DFT results

Formula & Symmetry & Case & Method & Result \\
\hline
Sc$_{2}$TiO$_{5}$(010) & #63 & film thickness 10.2 Å & HSE06 & mean distance to the closest neighbouring atom 1.931 Å; slab thickness between the outermost nuclei 9.167 Å; separation of the closest pair of atoms 1.761 Å \\
Zr$_{2}$NbSi$_{2}$(100) & #127 & film thickness 10.3 Å & r²SCAN & mean distance to the closest neighbouring atom 2.593 Å; slab thickness between the outermost nuclei 8.988 Å; separation of the closest pair of atoms 2.425 Å \\
K$_{2}$CaSn$_{2}$S$_{4}$(010) & #12 & film thickness 8.1 Å & HSE06 & mean distance to the closest neighbouring atom 2.624 Å; slab thickness between the outermost nuclei 6.098 Å; separation of the closest pair of atoms 2.372 Å \\
MoCr(311) & #227 & film thickness 7.2 Å & r²SCAN & mean distance to the closest neighbouring atom 2.433 Å; slab thickness between the outermost nuclei 6.272 Å; separation of the closest pair of atoms 2.348 Å \\
ceria (CeO2) & Fm-3m & (111) surface, 9.3 Å film & HSE06 & mean distance to the closest neighbouring atom 2.303 Å; slab thickness between the outermost nuclei 7.682 Å; separation of the closest pair of atoms 2.293 Å \\
InBSb$_{2}$(11-20) & #156 & film thickness 4.0 Å & r²SCAN & mean distance to the closest neighbouring atom 2.356 Å; slab thickness between the outermost nuclei 3.079 Å; separation of the closest pair of atoms 2.207 Å \\
ordered Hg$_{0.25}$Zn$_{0.75}$S(11-20) & #156 & film thickness 5.8 Å & HSE06 & mean distance to the closest neighbouring atom 2.312 Å; slab thickness between the outermost nuclei 4.553 Å; separation of the closest pair of atoms 2.256 Å \\
CrB-type titanium monoboride(100) & - & film thickness 4.9 Å & r²SCAN & mean distance to the closest neighbouring atom 2.018 Å; slab thickness between the outermost nuclei 3.184 Å; separation of the closest pair of atoms 1.718 Å \\
indium sulphide (In$_{2}$S$_{3}$) & #36 & freestanding sheet, 2-layer stack & HSE06+D3 & mean distance to the closest neighbouring atom 2.472 Å; height difference Δz between the highest and lowest atoms 16.81 Å; mean interlayer d-spacing 9.675 Å \\
Y$_{2}$RuCo & - & film with its surfaces parallel to the (110) planes, t ≈ 7 Å, outermost Co atoms replaced with Pt & PBEsol & mean distance to the closest neighbouring atom 2.836 Å; height difference Δz between the highest and lowest atoms 4.885 Å; distance from a substituted site to the nearest host atom in the film 2.844 Å \\
MnCo$_{3}$(100) & #139 & film thickness 5.2 Å & PBEsol & mean distance to the closest neighbouring atom 2.402 Å; slab thickness between the outermost nuclei 3.765 Å; separation of the closest pair of atoms 2.373 Å \\
AuCu2 & I41/amd & (001) surface, 11.5 Å film & r²SCAN & mean distance to the closest neighbouring atom 2.590 Å; slab thickness between the outermost nuclei 9.465 Å; separation of the closest pair of atoms 2.544 Å \\
Y$_{3}$Au$_{2}$Ge$_{4}$(010) & #12 & film thickness 6.6 Å & r²SCAN & mean distance to the closest neighbouring atom 2.661 Å; slab thickness between the outermost nuclei 4.663 Å; separation of the closest pair of atoms 2.421 Å \\
barium silicofluoride (BaSiF$_{6}$) & #225 & (110) surface plane, film thickness 15.1 Å & HSE06 & mean distance to the closest neighbouring atom 1.795 Å; slab thickness between the outermost nuclei 14.33 Å; separation of the closest pair of atoms 1.628 Å \\
AgAl & Pmmn & (001) surface, 14.2 Å film & r²SCAN & mean distance to the closest neighbouring atom 2.697 Å; slab thickness between the outermost nuclei 13.05 Å; separation of the closest pair of atoms 2.641 Å \\
iron digermanide (FeGe$_{2}$) & #140 & (100) surface plane, film thickness 5.8 Å & r²SCAN & mean distance to the closest neighbouring atom 2.464 Å; slab thickness between the outermost nuclei 4.329 Å; separation of the closest pair of atoms 2.429 Å \\
Mg$_{5}$VRh$_{6}$(010) & #65 & film thickness 19.4 Å & r²SCAN & mean distance to the closest neighbouring atom 2.581 Å; slab thickness between the outermost nuclei 17.74 Å; separation of the closest pair of atoms 2.428 Å \\
Au$_{2}$Cu(001) & #139 & film thickness 17.2 Å & r²SCAN & mean distance to the closest neighbouring atom 2.679 Å; slab thickness between the outermost nuclei 15.12 Å; separation of the closest pair of atoms 2.662 Å \\
CaYPt$_{2}$(110) & #225 & film thickness 4.9 Å & r²SCAN & mean distance to the closest neighbouring atom 2.803 Å; slab thickness between the outermost nuclei 3.065 Å; separation of the closest pair of atoms 2.765 Å \\
ilmenite-type calcium tin oxide(10-11) & - & film thickness 4.5 Å & HSE06 & mean distance to the closest neighbouring atom 2.105 Å; slab thickness between the outermost nuclei 3.113 Å; separation of the closest pair of atoms 2.039 Å \\
BaWN$_{3}$(001) & #12 & film thickness 12.4 Å & HSE06 & mean distance to the closest neighbouring atom 1.904 Å; slab thickness between the outermost nuclei 10.85 Å; separation of the closest pair of atoms 1.365 Å \\
LaFeSn$_{3}$(100) & #107 & film thickness 7.0 Å & PBEsol & mean distance to the closest neighbouring atom 2.674 Å; slab thickness between the outermost nuclei 5.077 Å; separation of the closest pair of atoms 2.465 Å \\
Ag$_{2}$InBS$_{4}$(100) & #82 & film thickness 5.5 Å & HSE06 & mean distance to the closest neighbouring atom 2.121 Å; slab thickness between the outermost nuclei 4.372 Å; separation of the closest pair of atoms 1.905 Å \\
MgHfAs$_{2}$(10-10) & #166 & film thickness 5.5 Å & PBEsol & mean distance to the closest neighbouring atom 2.588 Å; slab thickness between the outermost nuclei 5.280 Å; separation of the closest pair of atoms 2.511 Å \\
TiRh$_{2}$Al(100) & #139 & film thickness 6.2 Å & r²SCAN & mean distance to the closest neighbouring atom 2.586 Å; slab thickness between the outermost nuclei 4.364 Å; separation of the closest pair of atoms 2.544 Å \\
tin(II) sulfide (SnS) & #129 & (001) surface plane, film thickness 5.7 Å & PBEsol & mean distance to the closest neighbouring atom 2.553 Å; slab thickness between the outermost nuclei 2.821 Å; separation of the closest pair of atoms 2.553 Å \\
RhNi$_{4}$(001) & #139 & film thickness 8.7 Å & r²SCAN & mean distance to the closest neighbouring atom 2.439 Å; slab thickness between the outermost nuclei 6.949 Å; separation of the closest pair of atoms 2.412 Å \\
Zr$_{3}$ZnN(110) & #63 & film thickness 12.7 Å & r²SCAN & mean distance to the closest neighbouring atom 2.325 Å; slab thickness between the outermost nuclei 11.66 Å; separation of the closest pair of atoms 2.063 Å \\
Sc3BC3 & P4/mmm & (110) surface, 4.7 Å film & r²SCAN & mean distance to the closest neighbouring atom 1.859 Å; slab thickness between the outermost nuclei 2.487 Å; separation of the closest pair of atoms 1.463 Å \\
MgZr(100) & #129 & film thickness 9.2 Å & r²SCAN & mean distance to the closest neighbouring atom 3.029 Å; slab thickness between the outermost nuclei 7.681 Å; separation of the closest pair of atoms 2.954 Å \\
CaFAt & #129 & freestanding sheet, 2-layer stack & HSE06+D3 & mean distance to the closest neighbouring atom 2.707 Å; height difference Δz between the highest and lowest atoms 15.71 Å; mean interlayer d-spacing 9.647 Å \\
silver indium ditelluride (AgInTe$_{2}$) & #156 & (11-20) surface plane, film thickness 6.8 Å & PBEsol & mean distance to the closest neighbouring atom 2.716 Å; slab thickness between the outermost nuclei 5.257 Å; separation of the closest pair of atoms 2.663 Å \\